DFT results

At the HSE06 ΔSCF level, a Si atom (bonded to 1 O at 1.64 Å, 1 Cl at 2.04 Å and 2 Si at 2.36 to 2.37 Å; bonded to the added Cl; 0.5 Å into the Si from the Si/SiO2 interface at the channel's lower face) at a Si dangling bond (backed by two Si and one O) with added Cl (charge 0; 0.4 Å into the amorphous SiO2 from the Si/SiO2 interface at the channel's lower face) in a stack of Si(001)-supported HfO$_2$/SiO$_2$ containing La dopants (remark: atoms' shifts narrowly missed their lab check; one small model of the interface; the frozen core made Si's shifts 12% too large in test molecules) shows a core-level Si 2p binding-energy shift (relative to the same atom without the defect) of 0.65 eV.

According to r²SCAN ΔSCF on HSE06 geometries, a Si atom (bonded to 1 H at 1.46 Å, 2 O at 1.62 to 1.65 Å and 1 N at 1.72 Å; bonded to the added H; 1.8 Å into the amorphous SiO2 from the interface at the Si face (0001) of 4H-SiC) at an O vacancy with added 2 H (charge 0; 1.3 Å into the amorphous SiO2 from the interface at the Si face (0001) of 4H-SiC) in a stack of nitrided 4H-SiC/SiO$_2$ stack with (0001) and (000-1) interfaces (remark: atoms' shifts narrowly missed their lab check; one small model of the interface; the frozen core made Si's shifts 12% too large in test molecules) has a core-level Si 2p binding-energy shift (relative to the same atom without the defect) of -0.60 eV.